Calculations on Ba3Pt2Au (Cmmm) with r2SCAN meta-GGA (remark: metallic, and in good metals electrons carry most of the heat) yield a ratio of bulk to shear moduli (K/G) of 2.55, a longitudinal sound velocity vL of 2.71 km s⁻¹, a transverse speed of sound of 1.38 km s⁻¹, a mean acoustic wave velocity of 1.54 km s⁻¹, a ΘD of 149 K and a minimum phonon thermal conductivity of 0.32 W/m-K. With r2SCAN+rVV10, we obtain for BaAgSbSe3 (P2_1/m, #11) a ratio of bulk to shear moduli (K/G) of 2.14, a longitudinal sound velocity vL of 3.18 km s⁻¹, a transverse speed of sound of 1.71 km s⁻¹, a mean acoustic wave velocity of 1.91 km s⁻¹, a ΘD of 188 K and a minimum phonon thermal conductivity of 0.40 W/m-K. With r2SCAN meta-GGA, we obtain for RuRhPd (P4/nmm) (remark: metallic, and in good metals electrons carry most of the heat) a ratio of bulk to shear moduli (K/G) of 2.00, a longitudinal sound velocity vL of 5.89 km s⁻¹, a transverse speed of sound of 3.23 km s⁻¹, a mean acoustic wave velocity of 3.60 km s⁻¹, a ΘD of 444 K and a minimum phonon thermal conductivity of 1.2 W/m-K. With r2SCAN meta-GGA, we obtain for Ca3ScZn4 (P4/mmm, #123) (remark: metallic, and in good metals electrons carry most of the heat) a ratio of bulk to shear moduli (K/G) of 1.44, a longitudinal sound velocity vL of 4.69 km s⁻¹, a transverse speed of sound of 2.82 km s⁻¹, a mean acoustic wave velocity of 3.12 km s⁻¹, a ΘD of 328 K and a minimum phonon thermal conductivity of 0.72 W/m-K. Calculations on Cs3W2Cl9 (P6_3/mmc, #194) with r2SCAN+U+rVV10 yield a ratio of bulk to shear moduli (K/G) of 1.75, a longitudinal sound velocity vL of 2.54 km s⁻¹, a transverse speed of sound of 1.44 km s⁻¹, a mean acoustic wave velocity of 1.61 km s⁻¹, a ΘD of 156 K and a minimum phonon thermal conductivity of 0.32 W/m-K. With r2SCAN meta-GGA, we obtain for Y2Ni3AgSn4 (P-4m2, #115) (remark: metallic, and in good metals electrons carry most of the heat) a ratio of bulk to shear moduli (K/G) of 3.60, a longitudinal sound velocity vL of 4.26 km s⁻¹, a transverse speed of sound of 1.92 km s⁻¹, a mean acoustic wave velocity of 2.16 km s⁻¹, a ΘD of 237 K and a minimum phonon thermal conductivity of 0.61 W/m-K. With r2SCAN meta-GGA, we obtain for NiSbF (Pmn2_1, #31) (remark: metallic, and in good metals electrons carry most of the heat) a ratio of bulk to shear moduli (K/G) of 2.27, a longitudinal sound velocity vL of 3.76 km s⁻¹, a transverse speed of sound of 1.98 km s⁻¹, a mean acoustic wave velocity of 2.22 km s⁻¹, a ΘD of 257 K and a minimum phonon thermal conductivity of 0.65 W/m-K. With r2SCAN meta-GGA, we obtain for ZnBeS2 (R3m) a ratio of bulk to shear moduli (K/G) of 1.84, a longitudinal sound velocity vL of 6.62 km s⁻¹, a transverse speed of sound of 3.72 km s⁻¹, a mean acoustic wave velocity of 4.14 km s⁻¹, a ΘD of 479 K and a minimum phonon thermal conductivity of 1.2 W/m-K. With r2SCAN meta-GGA, we obtain for Hf3Ir2Zn3 (P-62m) (remark: metallic, and in good metals electrons carry most of the heat) a ratio of bulk to shear moduli (K/G) of 3.12, a longitudinal sound velocity vL of 3.91 km s⁻¹, a transverse speed of sound of 1.85 km s⁻¹, a mean acoustic wave velocity of 2.08 km s⁻¹, a ΘD of 238 K and a minimum phonon thermal conductivity of 0.62 W/m-K. Calculations on Ru6ZnAl5 (Immm, #71) with r2SCAN meta-GGA (remark: metallic, and in good metals electrons carry most of the heat) yield a ratio of bulk to shear moduli (K/G) of 1.94, a longitudinal sound velocity vL of 6.63 km s⁻¹, a transverse speed of sound of 3.66 km s⁻¹, a mean acoustic wave velocity of 4.08 km s⁻¹, a ΘD of 513 K and a minimum phonon thermal conductivity of 1.4 W/m-K. Calculations on Ba2W3O10 (C2/m) with r2SCAN+U yield a ratio of bulk to shear moduli (K/G) of 2.04, a longitudinal sound velocity vL of 5.05 km s⁻¹, a transverse speed of sound of 2.75 km s⁻¹, a mean acoustic wave velocity of 3.07 km s⁻¹, a ΘD of 382 K and a minimum phonon thermal conductivity of 1.0 W/m-K. With r2SCAN meta-GGA, we obtain for Pt2MnAl (P4/mmm, #123) (remark: metallic, and in good metals electrons carry most of the heat) a ratio of bulk to shear moduli (K/G) of 2.17, a longitudinal sound velocity vL of 4.74 km s⁻¹, a transverse speed of sound of 2.53 km s⁻¹, a mean acoustic wave velocity of 2.83 km s⁻¹, a ΘD of 345 K and a minimum phonon thermal conductivity of 0.92 W/m-K. With r2SCAN meta-GGA, we obtain for Sr2Ca3Pt2 (C2/m, #12) (remark: metallic, and in good metals electrons carry most of the heat) a ratio of bulk to shear moduli (K/G) of 1.97, a longitudinal sound velocity vL of 3.12 km s⁻¹, a transverse speed of sound of 1.72 km s⁻¹, a mean acoustic wave velocity of 1.92 km s⁻¹, a ΘD of 181 K and a minimum phonon thermal conductivity of 0.37 W/m-K. Calculations on C3H4ON2S (P-1) with r2SCAN+rVV10 yield a ratio of bulk to shear moduli (K/G) of 1.96, a longitudinal sound velocity vL of 3.92 km s⁻¹, a transverse speed of sound of 2.16 km s⁻¹, a mean acoustic wave velocity of 2.40 km s⁻¹, a ΘD of 333 K and a minimum phonon thermal conductivity of 0.99 W/m-K. With r2SCAN meta-GGA, we obtain for Y3AuAl3Sn2 (P-62m) (remark: metallic, and in good metals electrons carry most of the heat) a ratio of bulk to shear moduli (K/G) of 2.12, a longitudinal sound velocity vL of 4.47 km s⁻¹, a transverse speed of sound of 2.41 km s⁻¹, a mean acoustic wave velocity of 2.69 km s⁻¹, a ΘD of 284 K and a minimum phonon thermal conductivity of 0.65 W/m-K. With r2SCAN+rVV10, we obtain for AgInTeSe (Cc) a ratio of bulk to shear moduli (K/G) of 3.68, a longitudinal sound velocity vL of 3.36 km s⁻¹, a transverse speed of sound of 1.50 km s⁻¹, a mean acoustic wave velocity of 1.69 km s⁻¹, a ΘD of 161 K and a minimum phonon thermal conductivity of 0.36 W/m-K. Calculations on InCr(BF4)F2 (P1) with r2SCAN+U yield a ratio of bulk to shear moduli (K/G) of 1.72, a longitudinal sound velocity vL of 2.84 km s⁻¹, a transverse speed of sound of 1.63 km s⁻¹, a mean acoustic wave velocity of 1.81 km s⁻¹, a ΘD of 212 K and a minimum phonon thermal conductivity of 0.53 W/m-K. Calculations on Co12Pt17 (I-43m, #217) with r2SCAN meta-GGA (remark: metallic, and in good metals electrons carry most of the heat) yield a ratio of bulk to shear moduli (K/G) of 4.11, a longitudinal sound velocity vL of 4.32 km s⁻¹, a transverse speed of sound of 1.85 km s⁻¹, a mean acoustic wave velocity of 2.09 km s⁻¹, a ΘD of 260 K and a minimum phonon thermal conductivity of 0.78 W/m-K. With r2SCAN meta-GGA, we obtain for Sr3Al2N4 (Pnna, #52) a ratio of bulk to shear moduli (K/G) of 1.90, a longitudinal sound velocity vL of 6.03 km s⁻¹, a transverse speed of sound of 3.35 km s⁻¹, a mean acoustic wave velocity of 3.74 km s⁻¹, a ΘD of 444 K and a minimum phonon thermal conductivity of 1.1 W/m-K. Calculations on Sc8As3SeS4 (R-3m, #166) with r2SCAN meta-GGA (remark: metallic, and in good metals electrons carry most of the heat) yield a ratio of bulk to shear moduli (K/G) of 1.53, a longitudinal sound velocity vL of 6.45 km s⁻¹, a transverse speed of sound of 3.81 km s⁻¹, a mean acoustic wave velocity of 4.22 km s⁻¹, a ΘD of 470 K and a minimum phonon thermal conductivity of 1.1 W/m-K. With r2SCAN+rVV10, we obtain for C20H22O6 (C2) a ratio of bulk to shear moduli (K/G) of 2.94, a longitudinal sound velocity vL of 3.84 km s⁻¹, a transverse speed of sound of 1.86 km s⁻¹, a mean acoustic wave velocity of 2.09 km s⁻¹, a ΘD of 307 K and a minimum phonon thermal conductivity of 1.0 W/m-K. With r2SCAN meta-GGA, we obtain for Ag2Cu2O3 (I41/amd) a ratio of bulk to shear moduli (K/G) of 6.79, a longitudinal sound velocity vL of 4.63 km s⁻¹, a transverse speed of sound of 1.62 km s⁻¹, a mean acoustic wave velocity of 1.85 km s⁻¹, a ΘD of 233 K and a minimum phonon thermal conductivity of 0.79 W/m-K. Calculations on Mg3Ni4P4 (Immm) with r2SCAN meta-GGA (remark: metallic, and in good metals electrons carry most of the heat) yield a ratio of bulk to shear moduli (K/G) of 2.01, a longitudinal sound velocity vL of 6.82 km s⁻¹, a transverse speed of sound of 3.73 km s⁻¹, a mean acoustic wave velocity of 4.16 km s⁻¹, a ΘD of 525 K and a minimum phonon thermal conductivity of 1.4 W/m-K. With r2SCAN meta-GGA, we obtain for K2LiGaAs2 (Cmce) a ratio of bulk to shear moduli (K/G) of 1.43, a longitudinal sound velocity vL of 4.00 km s⁻¹, a transverse speed of sound of 2.40 km s⁻¹, a mean acoustic wave velocity of 2.66 km s⁻¹, a ΘD of 272 K and a minimum phonon thermal conductivity of 0.58 W/m-K.